DFT results

One triplet O2 molecule in SiOCN (amorphous, 11 at% H, model formula Si40O40N18C10H14) (at rest in the deepest energy well of a single cell, centered 3.26 Å from the closest atom of the undisturbed matrix, with a closest contact of 2.99 Å between O and H) was studied in r2SCAN+rVV10 (remark: the glass is a bond-switching model; the search can miss sites where the gas takes an electron or reacts), where its largest harmonic wavenumber of the guest species with the host immobilized equals 1640 1/cm, its ω_harm of the guest (2nd highest mode, fixed host) equals 80 1/cm, its guest harm. vib. freq. (3rd highest, glass fixed) equals 70 1/cm, its 4th highest harmonic frequency of the guest (host atoms fixed) equals 60 1/cm and its 5th highest harmonic frequency of the guest (host atoms fixed) equals 40 1/cm. Within RPBE//rev-vdW-DF2, the reaction Ir(acac)3(g) + 9/2 CH3OH(g) → Ir(s) + 6 CH3CHO(g) + 3/2 C2H4(g) + 9/2 HCHO(g) (acac: acetylacetonate) (remark: this method missed its lab check, putting depositions too far uphill) is found to have a reaction energy (electronic) of 4.51 eV, a ΔrG at 200 °C, pi = 1 bar for every gas of -1.86 eV, a ΔrG at 300 °C, pi = 1 bar for every gas of -2.98 eV and a ΔrG at 400 °C, pi = 1 bar for every gas of -4.09 eV. the dissociation of Al(CH3CH(CH2)CH3)2Br* into Al(CH3CH(CH2)CH3)2* and Br* on Al/Sc-terminated Al3Sc(111) was studied in harmonic transition-state theory on rev-vdW-DF2 (remark: this method missed its lab check on barriers; no saddle, as the path falls straight to the products), where its log10 of the forward rate coefficient in s⁻¹ at 200 °C equals 12.7, its log10 of the forward rate coefficient in s⁻¹ at 300 °C equals 12.7, its log10 of the forward rate coefficient in s⁻¹ at 400 °C equals 12.7, its log10 kb (s⁻¹ per site, unit coverages) at 300 °C equals 10.8 and its log₁₀ of the surface reaction probability per collision from the gas phase at 300 °C equals 0.0. an isolated neutral Rh–Sb atom pair (lowest-energy state found, with respect to the isolated atoms) was studied in scalar-relativistic LDA (remark: not checked against measurements), where its E_int at R = 0.35 Å equals 8760.2 eV, its E_int at R = 0.4 Å equals 6033.9 eV, its E_int at R = 0.45 Å equals 4352.9 eV, its E_int at R = 0.5 Å equals 3238.6 eV, its E_int at R = 0.6 Å equals 1843.9 eV and its E_int at R = 0.7 Å equals 1054.2 eV. Within DFT (LDA), wz-GaN with a cation-site La concentration of 25% (unstressed, disorder represented by a single Ga36La12N48 quasirandom cell) (remark: not checked against measurements) is found to have a longitudinal acoustic velocity along c (open circuit) of 6.26 km s⁻¹. chlorine impurity at the CSL Σ3 (111)[1-10] symmetric tilt boundary in face-centred cubic rhodium (solute coverage of one atom per 0.75 nm²) was studied in DFT (PBEsol) (remark: the same calculation in r2SCAN missed its lab check), where its energy change on moving the solute from a substitutional site in bulk Rh to the most stable segregation site equals -0.11 eV. An O atom (bonded to 2 In and 2 Zn; 3.18 Å from the defect) at an O vacancy (charge 0; the missing O was bonded to 1 In, 1 Ga and 2 Zn; nearest metals Ga at 1.5 Å, Zn at 1.7 Å, In at 2.3 Å, Zn at 2.6 Å and Zn at 3.3 Å) in amorphous InGaZnO4 was studied in DFT (r2SCAN) (remark: such values missed their lab check; a learned potential made the glass; the sign means little, as η is near 1), where its ¹⁷O quadrupolar coupling constant C_Q equals -2.03 MHz and its electric field gradient asymmetry parameter equals 0.96. the gas-phase dissociative ionization e⁻ + InMe2(SiH3) → InMe2 + SiH3⁺ + 2 e⁻ was studied in ωB97M-V//ωB97X-D3(BJ) (remark: not checked against measurements), where its thermochemical reaction threshold ΔE(0 K) equals 10.68 eV.